DFT results

Within r2SCAN+rVV10, the reaction MoOF3* + H2 → MoHF3(OH)* on disordered RuO2 layer on Ru(0001), with 3.8 OH per nm² (a model of ruthenium's native oxide), carrying the product of O-H* + MoOF4 → O-MoOF3* + HF (1.57 nm² cell) (remark: one patch of a glass that a learned potential made) is found to have a dTS(H–O) of the bond formed in the reaction of 1.20 Å, a dTS(Mo–H) of the bond formed in the reaction of 1.92 Å, a H-H separation in the transition state, bond broken in the reaction of 1.10 Å and a lower bound on the imaginary frequency of the transition state of 1551 cm-1.
Within transition-state theory on r2SCAN+rVV10, the reaction [C4H9S]* + HfCl4 → Cl* + [C4H9S]HfCl3 at a full inhibitor layer of butanethiol (bound by BuSH → C4H9S* + H*; 3.6 per nm²), less one molecule per cell, on clean CoSi2(111) whose top three atomic planes are Si, Co and Si, in that order (cell footprint 1.10 nm², gas pressure set to 10 Pa) (remark: not checked against measurements; with estimated vibrations) is found to have a log10 of the rate coefficient for desorption of the gaseous product in s⁻¹ at 250 °C of 4.2 and a log10 of the fraction of impinging molecules that react at 250 °C of -9.6.
Within transition-state theory on optB88-vdW//r2SCAN+rVV10, the reaction Ru(EtCp)2 → Ru(EtCp)* + EtCp* (Ru(EtCp)2 = bis(ethylcyclopentadienyl)ruthenium) at a full inhibitor layer of butanethiol (bound by BuSH → C4H9S* + ½ H2; 6.1 per nm²) on clean W(110) surface (cell footprint 1.48 nm², gas pressure set to 10 Pa) (remark: not checked against measurements; from a constrained structure, not a true saddle; the inhibitors move aside, over an unknown barrier; with estimated vibrations) is found to have a log k (base 10, k in s⁻¹) for the surface reaction from the adsorbed state at 250 °C of -89.8.
The reaction [C4H9S]* + WF6 → F* + [C4H9S]WF5 at a full inhibitor layer of butanethiol (bound by BuSH → C4H9S* + ½ H2; 5.6 per nm²), less one molecule per cell, on clean (100)-oriented TiN surface (supercell area of 1.78 nm²) was studied in rev-vdW-DF2//r2SCAN+rVV10 (remark: not checked against measurements; the reference layer relaxed to a lower form; the top may be a constrained point on the way into the layer), where its transition-state level, with the zero of energy at the separated reactants equals 0.34 eV.
Within transition-state theory on ωB97M-V//r2SCAN+rVV10, the reaction Mo(NtBu)2(NMe2)* + H2 → MoH(NtBu)2* + HNMe2 on O-Mo(NtBu)2(NMe2)* on amorphous Ta2O5 (4.7 OH nm⁻²) formed from (tBuN)2(NMe2)2Mo and O-H* by HNMe2 elimination (cell footprint 1.27 nm², gas pressure set to 10 Pa) (remark: not checked against measurements; one patch of a glass that a learned potential made; the reference surface relaxed to a lower form; the slab has a lower form) is found to have a kB T² d ln k/dT for the reaction from the adsorbed state at 250 °C of 1.21 eV, a log k (base 10, k in s⁻¹) for the surface reaction from the adsorbed state at 250 °C of -1.5, a log10 of the reverse rate constant in s⁻¹ at 250 °C of -2.6, an Arrhenius activation energy for desorption of the gaseous product at 250 °C of 1.19 eV, a log10 of the rate coefficient for desorption of the gaseous product in s⁻¹ at 250 °C of 6.0 and a log10 of the fraction of impinging molecules that react at 250 °C of -14.4.
Within transition-state theory on rev-vdW-DF2//r2SCAN+rVV10, MoF6 adsorbed on a full inhibitor layer of butanal (bound by butanal → C4H7O* + ½ H2; 5.9 per nm²), less one molecule per cell, on clean Mo(110) surface (cell footprint 1.54 nm², gas pressure set to 10 Pa) (remark: not checked against measurements; it binds more strongly between the inhibitors; the adsorbed precursor is ionized, so this holds only at about one per cell; with estimated vibrations) is found to have a log10 of the equilibrium fractional coverage by the intact molecule at 400 °C, ignoring reactions of -1.7.
The reaction F* + Hf(MeCp)2Me(OMe) → OMe* + Hf(MeCp)2MeF (Hf(MeCp)2Me(OMe) = methoxo(methyl)bis(methylcyclopentadienyl)hafnium) on a-HfO2 surface covered with fluorine at 6.7 atoms/nm² (cell footprint 1.19 nm², gas pressure set to 10 Pa) was studied in transition-state theory on r2SCAN+rVV10 (remark: this method missed its lab check on sticking probabilities; one patch of a glass that a learned potential made; the saddle may be that of another motion; the slab has a lower form), where its kB T² d ln k/dT for the reaction from the adsorbed state at 250 °C equals 0.91 eV, its log10 of the frequency factor for reaction of the adsorbed molecule in s⁻¹ at 250 °C equals 12.3, its log k (base 10, k in s⁻¹) for the surface reaction from the adsorbed state at 250 °C equals 3.5, its log10 of the reverse rate constant in s⁻¹ at 250 °C equals 8.2 and its log10 of the fraction of impinging molecules that react at 250 °C equals 0.0.
MoCl5 adsorbed on Si0.5Ge0.5(100) surface with each dimer's Si bearing OH and its Ge bearing H, on alternate sides of the dimer row (cell footprint 1.22 nm², gas pressure set to 10 Pa) was studied in transition-state theory on rev-vdW-DF2//r2SCAN+rVV10 (remark: not checked against measurements; one random arrangement of the alloy), where its log10 of the equilibrium fractional coverage by the intact molecule at 250 °C, ignoring reactions equals -0.4.
Within optB88-vdW//r2SCAN+rVV10, an inhibitor layer of trimethoxy(propyl)silane (bound by Si(nPr)(OMe)3 + H* → SiC5H13O2* + CH4O) on a-WO3 with 4.1 OH/nm² (W native oxide model) (supercell area of 1.46 nm²) (remark: r2SCAN+rVV10 missed its lab check on layers' densities and losses; one patch of a glass that a learned potential made) is found to have a saturated surface coverage, with filling stopped when sites run out or the energy gain per further molecule is more than 0.5 eV below that of the first of 2.0 molecules per nm².
The reaction Ta(NtBu)(NMe2)3 → C10H26N4Ta* + H* (by C-H scission; Ta(NtBu)(NMe2)3 = (tert-butylimido)tris(dimethylamido)tantalum) at a full inhibitor layer of butanethiol (bound by BuSH → C4H9S* + ½ H2; 5.7 per nm²), less one molecule per cell, on bare Ru(0001) (1.57 nm² cell) was studied in optB88-vdW//r2SCAN+rVV10 (remark: not checked against measurements; an unconfirmed saddle), where its transition-state level, with the zero of energy at the separated reactants equals 1.47 eV, its surface reaction barrier starting from the adsorbed state equals 2.50 eV and its ΔETS = ETS(with inhibitor) − ETS(without inhibitor), best site on each surface equals 4.14 eV.
Within transition-state theory on HSE06-D3(BJ)//r2SCAN+rVV10, the reaction Ru(tmm)(CO)3 → Ru(tmm)(CO)2* + CO (Ru(tmm)(CO)3 = tricarbonyl(trimethylenemethane)ruthenium) at a full inhibitor layer of butanethiol (bound by BuSH + OH* → C4H9S* + H2O; 4.1 per nm²) on amorphous MoO3 with 4.1 OH per nm² (a model of molybdenum's native oxide) (1.46 nm² cell, gas at 10 Pa) (remark: not checked against measurements; an unconfirmed saddle; one patch of a glass that a learned potential made; with estimated vibrations) is found to have a log k (base 10, k in s⁻¹) for the surface reaction from the adsorbed state at 250 °C of -14.6.
Within r2SCAN+rVV10, the reaction Ru(PhEt)(Et-chd) → Ru(PhEt)* + Et-chd* (Ru(PhEt)(Et-chd) = (1-ethyl-1,4-cyclohexadiene)(ethylbenzene)ruthenium) on bare Cu(111) (1.48 nm² cell) (remark: its electronic state is in doubt; the saddle covers only part of the step; the saddle may be that of another motion) is found to have a Bader partial charge on the reacting Ru atom in the transition-state structure of 0.37 e.